Calculated properties

| compound | space group | method | result |
|---|---|---|---|
| tetragonal CaRbCl3 | #140 | r2SCAN + spin-orbit coupling | hole-band spin splitting 0.00 meV; valence-band spin-splitting constant 0.00 eV Å; conduction-band spin splitting 0.00 meV; SOC-induced spin-splitting parameter α (conduction band) 0.00 eV Å |
| tetragonal HfSrK2H8 | #82 | r2SCAN + spin-orbit coupling | hole-band spin splitting 9 meV; valence-band spin-splitting constant 0.08 eV Å; conduction-band spin splitting 0.00 meV |
| tetragonal Na3O3N | #108 | r2SCAN + spin-orbit coupling | hole-band spin splitting 0.00 meV; conduction-band spin splitting 1 meV |
| monoclinic C9H13Cl2NO2 | #4 | r2SCAN + spin-orbit coupling | hole-band spin splitting 1 meV; conduction-band spin splitting 1 meV |
| rhombohedral InYS3 | #148 | r2SCAN + spin-orbit coupling | hole-band spin splitting 0.00 meV; valence-band spin-splitting constant 0.00 eV Å; conduction-band spin splitting 0.00 meV; SOC-induced spin-splitting parameter α (conduction band) 0.00 eV Å |
| monoclinic C3H8NO6PZn | #14 | r2SCAN + spin-orbit coupling | hole-band spin splitting 0.00 meV; valence-band spin-splitting constant 0.00 eV Å; conduction-band spin splitting 0.00 meV; SOC-induced spin-splitting parameter α (conduction band) 0.00 eV Å |
| HgTi(AsO4)2 | C2/m | r2SCAN + spin-orbit coupling | hole-band spin splitting 0.00 meV; valence-band spin-splitting constant 0.00 eV Å; conduction-band spin splitting 0.00 meV; SOC-induced spin-splitting parameter α (conduction band) 0.00 eV Å |
| rhombohedral Rh3InLi4O8 | #166 | r2SCAN + spin-orbit coupling | hole-band spin splitting 0.00 meV; valence-band spin-splitting constant 0.00 eV Å; conduction-band spin splitting 0.00 meV; SOC-induced spin-splitting parameter α (conduction band) 0.00 eV Å |
| orthorhombic GaPSe4 | #20 | r2SCAN + spin-orbit coupling | hole-band spin splitting 0.00 meV; valence-band spin-splitting constant 0.15 eV Å; conduction-band spin splitting 29 meV |
| monoclinic C9H10BF3N3P | #4 | r2SCAN + spin-orbit coupling | hole-band spin splitting 0.00 meV; conduction-band spin splitting 0.00 meV |
| triclinic C13H16N2O3Pd | #2 | r2SCAN + spin-orbit coupling | hole-band spin splitting 0.00 meV; valence-band spin-splitting constant 0.00 eV Å; conduction-band spin splitting 0.00 meV; SOC-induced spin-splitting parameter α (conduction band) 0.00 eV Å |
| C5H17N2NaO11P2 | P-1 | r2SCAN + spin-orbit coupling | hole-band spin splitting 0.00 meV; valence-band spin-splitting constant 0.00 eV Å; conduction-band spin splitting 0.00 meV; SOC-induced spin-splitting parameter α (conduction band) 0.00 eV Å |